## Pt on W's site in amorphous W50Si20N30, mean over sites
RPBE on r²SCAN geometries results
remark: not checked against measurements; a learned potential made the glass
substitution energy relative to bulk Pt and bulk W: 0.41 eV

## Be at the coincidence interface of Cu(111) with N-terminated TiN(111), one solute atom per 0.66 nm², matched at 4:3 surface cells, rotated by 30°, TiN strained by -2.4% and -2.4%
r2SCAN results
remark: not checked against measurements; an idealized interface, with no sites tried inside the TiN
ΔE_seg^s, bulk Cu substitutional site → Cu fracture surface (negative if segregation is favored): 0.01 eV

## Si0.5Ge0.5(100)-(2×1), with one H on each dimer atom, etch step (*Ge)(*Si)(*SiH)Ge(OH) + H2O(g) + H2O(g) → (*Si)(*SiH)Ge(OH)2 + *GeH + H2O(g) (H2O breaking the Ge-Ge back bond, with a second H2O as the proton's relay), at the Ge that starts bonded to O at 1.81, Si at 2.40, Si at 2.47 and Ge at 2.45 Å, whose 2.45 Å bond breaks, 1.22 nm² cell
transition-state theory on rev-vdW-DF2//r²SCAN+rVV10 results
remark: r2SCAN+rVV10 missed its lab check on barriers; one random arrangement of the alloy
log10 of the rate constant in s⁻¹ for passage from the adsorbed state through the TS at 25 °C: -18.6
log10 of the rate constant in s⁻¹ for passage from the adsorbed state through the TS at 250 °C: -5.8
log10 of the rate constant in s⁻¹ for passage from the adsorbed state through the TS at 600 °C: 0.9

## bare molybdenum (110) substrate, band of the C-H stretch of CH bonded to two C and O (one mode per cell) at the reacting site after the step AlMe2(OiPr) → AlMe(OiPr)* + Me*, 1.1 nm² surface cell
PBEsol results
remark: not checked against measurements; the product may have lower forms
absolute IR intensity A per cell (E-field perpendicular to the surface): 18 km/mol

## R3m InGaZnO4 with 25% of the Zn atoms replaced by Pb (3.1×10²¹ cm⁻³), gallium and zinc occupying different crystal layers, neutral dopant superlattice, r2SCAN cell parameters of the undoped host, site symmetry m (Cs), SOC excluded
r2SCAN results
remark: not checked against measurements; the host is distorted throughout the cell
calculated occupied–unoccupied gap of the doped cell on the sampled k-grid: 1.290 eV

## hydroxylated (-111) surface of monoclinic HfO2, with 2.3 terminal and 2.3 bridging OH per nm², recoil ejection of H from the surface, 1.31 nm² slab at 0 K, outermost H launched along the outward normal, 1 bond to substrate O
r²SCAN molecular dynamics results
remark: not checked against measurements; from the kinematics of one elastic head-on hit from behind, so not a sputtering threshold
minimum incident He ion energy to reach the recoil threshold: 8.93 eV
minimum incident Ne ion energy to reach the recoil threshold: 31.7 eV
minimum incident Ar ion energy to reach the recoil threshold: 59.8 eV
minimum incident Kr ion energy to reach the recoil threshold: 122 eV
minimum incident Xe ion energy to reach the recoil threshold: 190 eV
minimum incident electron energy to transfer the threshold recoil energy: 2.63 keV

## tetragonal ordered AlSb0.5As0.5 (P-4m2, tetragonal), Mn_i, ordered alloy, chemical potentials referenced to the elemental phases
HSE06 results
remark: a lower state may be missing; a hybrid suits this metal reservoir poorly; not checked against measurements
formation energy ΔEf with the Fermi level at the center of the bandgap: 0.74 eV
favored charge state for the Fermi level at the gap center: 2 e
formation energy at the VBM for charge state +2: -0.60 eV
formation energy at the VBM for charge state +1: 0.26 eV

## α-cristobalite SiO2(101) with 4.9 NH2 per nm², etch step (*O)3SiF + H2O(g) → (*O)2SiF(OH) + *OH (H2O breaking the Si-O back bond), 1.63 nm² cell
transition-state theory on rev-vdW-DF2//r²SCAN+rVV10 results
remark: r2SCAN+rVV10 missed its lab check on barriers; the surface is metastable, as it has a lower form
log10 of the reaction rate per free site in s⁻¹ from the gas phase at 1 Torr and 25 °C: -11.2
log10 of the reaction rate per free site in s⁻¹ from the gas phase at 1 Torr and 250 °C: -5.8
log10 of the reaction rate per free site in s⁻¹ from the gas phase at 1 Torr and 600 °C: -2.8
log10 of the rate constant in s⁻¹ for passage from the adsorbed state through the TS at 25 °C: -7.6
log10 of the rate constant in s⁻¹ for passage from the adsorbed state through the TS at 250 °C: 0.6
log10 of the rate constant in s⁻¹ for passage from the adsorbed state through the TS at 600 °C: 4.9

## gaseous YH(NEtMe)2⁺, doublet, rearranged, cation of: bis(ethylmethylamido)hydridoyttrium
ωB97X-D3(BJ) results
Y Hirshfeld charge: 0.73 e
Y Hirshfeld spin population: 0.03

## zircon (ZrSiO4), Y_Zr–La_Zr pair, charge 0, spin 1, about C1 symmetry, nucleus: O with 1 Si at 1.65 Å and 2 Zr at 2.18 to 2.30 Å, 2.27 Å from the atom with the most spin
HSE06 results
remark: the defect's images may have set the spin's place
¹⁷O hyperfine coupling (Axx + Ayy + Azz)/3: -25.4 MHz
¹⁷O dipolar hyperfine coupling T (A∥ = a_iso + 2T): -25.5 MHz
eQV_zz/h at the ¹⁷O nucleus: 3.70 MHz
η: 0.82
atomic spin population (Voronoi partitioning): 0.304 electrons
integrated s spin density inside the atomic PAW sphere: 0.008 electrons

## zinc blende AlN co-doped with 4.17% Ga and 4.17% Gd on the cation sites, 0 GPa, Al44Ga2Gd2N48 quasirandom supercell, single configuration
r2SCAN results
remark: not checked against measurements
unit-cell dimension a: 4.415 Å

## InGaZnO4 in a low-density amorphous state at 4.75 g/cm³, O atom (neighbours Ga at 1.88 Å (which has 4 O), Ga at 1.91 Å (4 O), In at 2.29 Å (5 O); 2.28 Å from the defect) at an O vacancy (charge +2; the missing O was bonded to 2 In and 1 Ga; nearest metals In at 1.9 Å, In at 2.5 Å, Ga at 2.7 Å, Ga at 3.4 Å and In at 3.8 Å), 1 eV line broadening, absolute energy scale set by the measured peak of ZnO
LAK with a full core hole on r²SCAN geometries results
remark: such values missed their lab check; a learned potential made the glass
oxygen K-edge XAS onset (0.25 Mb cross-section threshold): 531.55 eV
centre of gravity of the oxygen K-edge X-ray absorption spectrum over 528–548 eV: 538.05 eV
energy of the 1st of 3 peaks in the oxygen K-edge X-ray absorption spectrum: 532.6 eV
position of the 2nd of 3 oxygen K-edge absorption peaks: 534.3 eV
position of the 3rd of 3 oxygen K-edge X-ray absorption peaks: 537.7 eV

## substitutional W on the Ir site at the Σ3 (111)[1-10] symmetric tilt grain boundary of CsCl-type IrAl, area per solute atom of 0.62 nm²
r2SCAN results
remark: not checked against measurements
segregation energy at the most stable site, relative to a substitutional site in bulk IrAl (negative = favorable segregation): 0.49 eV

## TiSi (Pnma), Re migration by the vacancy mechanism, on Ti's site, paired with a vacancy of Ti, axes b < c < a, rich limits set by the pure elements or spontaneous vacancies, ignoring other compounds
r2SCAN results
remark: this method missed its lab check; diffusion in real samples may be far faster
Q with thermal equilibrium vacancies (Ti-rich limit): 6.52 eV
Q with thermal equilibrium vacancies (Si-rich limit): 4.91 eV

## SiGe (F-43m) with Zn on 3.12% of the Ge sites (7.3×10²⁰ cm⁻³), ordered alloy, periodic array of neutral dopants, at the undoped r2SCAN lattice, no spin-orbit coupling
TASK on r²SCAN geometries results
remark: not checked against measurements
εv − εF for the undoped host with a jellium background at matched hole concentration: 0.498 eV

## gaseous NbCl5(py), name: pentachloro(pyridine)niobium
r²SCAN-D4//ωB97X-D3(BJ) results
remark: not checked against measurements
vertical ionization energy: 9.47 eV
adiabatic ionization energy: 9.22 eV
vertical EA: 2.29 eV
electron affinity E(optimized neutral) − E(optimized anion): 2.64 eV
vertical detachment energy of the anion: 2.76 eV

## hexagonal gallium(III) nitride, Li_Ga–Ge_Ga pair, global-minimum configuration found for each charge state
r2SCAN results
remark: not checked against measurements
algebraically smallest eigenvalue of Pij, the elastic dipole tensor, in the 0 charge state (positive if the crystal expands): -2.4 eV
median of the three elastic dipole tensor eigenvalues for the defect with charge 0 (positive when the crystal tends to expand): 1.9 eV
maximum eigenvalue of the elastic dipole tensor Pij for q = 0 (positive = expansive): 2.1 eV

## ferroelectric o-phase (Pca21) HfO2 (001) layer between two grounded Mo (110) contacts, 8 cation planes thick, bcc Mo strained to fit the film, abrupt single-domain model, polarization counted from cubic fluorite, polarized from bottom to top, with one O moved from the film's outermost layer into the electrode at the top interface, one per 79 Å², neutral cell, planes counted from the interface that the polarization points away from
r²SCAN+rVV10 results
remark: not checked against measurements
average cation Bader charge in cation layer 1: 2.44 e
average cation Bader charge in cation layer 2: 2.66 e
average cation Bader charge in cation layer 3: 2.66 e
average cation Bader charge in cation layer 4: 2.66 e
average cation Bader charge in cation layer 5: 2.66 e
average cation Bader charge in cation layer 6: 2.66 e

## the fourth intermediate in the aqueous cleavage of the Ge-N bond of GeF3-NH2 (a cluster model of the oxidised surface of a nitride of Ge) by H2O2 (keeping its O-O bond), 3 further explicit waters, etchant at 1 mol/L, associative path; at this point: adduct
ωB97M-V/SMD//B3LYP-D4 results
Ge-N WBO (bond to leaving group): 0.49
intrinsic atomic orbital (IAO) charge on the Ge center: 1.79 e
IAO partial charge of the leaving nitrogen atom: -0.74 e

## CH3O–H bond-breaking step CH3OH* → CH3O* + H* on Al-terminated D023-ZrAl3(110)
RPBE//rev-vdW-DF2 results
remark: not checked against measurements
reaction energy with each species adsorbed separately: -1.14 eV

## shorted MIM structure with rhodium-terminated RhAl(001) plates and a (001)-oriented P4mm PbZr0.5Ti0.5O3 insulator, 16 cation planes thick, ending in (Zr,Ti)O2 below and PbO above, ordered alloy, CsCl-type RhAl strained to fit the film, abrupt single-domain model, polarized toward the top interface, planes counted from the interface that the polarization points away from
r²SCAN+rVV10 results
remark: not checked against measurements; the electrode is strained by up to 5.2%
electronic density of states D(EF) in cation layer 1: 0.031 per eV per cation
electronic density of states D(EF) in cation layer 2: 0.0048 per eV per cation
electronic density of states D(EF) in cation layer 3: 0.0014 per eV per cation
electronic density of states D(EF) in cation layer 4: 0.00012 per eV per cation
electronic density of states D(EF) in cation layer 5: 3.5e-05 per eV per cation
electronic density of states D(EF) in cation layer 6: 3.6e-06 per eV per cation

## bare NiAl(110), N atom (in a molecule with no bond to the surface; bonded to 2 C and Ta; N-C 1.44 to 1.45 Å, N-Ta 2.04 Å; one of 4 alike) of intact adsorbed Ta(NMe2)5, coverage 1.08 per nm²
r²SCAN+rVV10 results
Δz above the uppermost heavy atom of the adsorbate-free surface: 4.5 Å

## aqueous-phase oxidation of the germanium–silicon bond in Ge(SiH3)2(OH)-SiH3 (a model cluster for SiGe) using H2O2 as the oxidant along with NH3, 3 additional explicit water molecules, 1 M preassociated etchant, stepwise oxidation
r²SCAN-D4/SMD//B3LYP-D4 results
remark: this method missed its lab check; the change with temperature is unreliable; ωB97M-V's barriers for Ge and SiGe are far above those from measured etch rates
lg(k/s⁻¹) per bond from Eyring theory at 80 °C and c(preassociated etchant) = 1 mol/L: 5.5

## amorphous In-Ga-Zn oxide (In:Ga:Zn = 1:2:1), O atom (bonded to 3 In and 1 Ga; 3.82 Å from the defect) at an O vacancy with one H 3.9 Å away (charge -1; as H on metal; the missing O was bonded to 2 Ga and 1 Zn; the metals nearest to the vacant site are Ga at 1.3 Å, Ga at 2.1 Å, In at 2.1 Å, Ga at 3.3 Å and Ga at 3.4 Å)
LAK on r²SCAN geometries results
remark: such values missed their lab check; a learned potential made the glass; metals trap two of the electrons, and in HSE06 such forms are almost never as stable as charge +1
¹⁷O quadrupole coupling C_Q (eQV_zz/h): 1.48 MHz